DFT results

According to SevenNet-0 (machine-learned potential), Ge_P (site 1 of 3) in ordered Ga0.4Al0.6P [#119] (on 1 of 25 sublattice sites) has a substitution energy E_sub of 1.11 eV.

At the r²SCAN level, Cd substituting for Cu in Rb2NaCuF6 [Fm-3m] (1 in 4) shows a substitution energy E_sub of 0.60 eV.

According to LDA, Ni_Al in Heusler AlCu2Ti (on 1 of 8 sublattice sites) (remark: doubtful: it includes the strain energy of another functional's geometry) has a substitution energy E_sub of 0.70 eV.

According to r²SCAN, Ti substituting for Zr in Sc2ZrAl6 [P6/mmm] (1 in 6) has a substitution energy E_sub of 0.62 eV.

According to PET-OMAD-S (machine-learned potential), Se_Te (next to 1 Bi and 5 Sn) in BiSn4Te5 [#87] (on 1 of 15 sublattice sites) has a substitution energy E_sub of -0.19 eV.

At the LDA level, Si substituting for In in InTe [Fm-3m] (1 in 16) (remark: doubtful: it includes the strain energy of another functional's geometry) shows a substitution energy E_sub of 1.07 eV.

At the GGA-PBEsol level, Sb_Cu in CuPt7 [#225] (on 1 of 4 sublattice sites) (remark: doubtful) shows a substitution energy E_sub of -0.40 eV.

At the GGA-PBEsol level, Si_Ge in wurtz-stannite CdAg2GeS4 (on 1 of 4 sublattice sites) shows a substitution energy E_sub of -0.95 eV.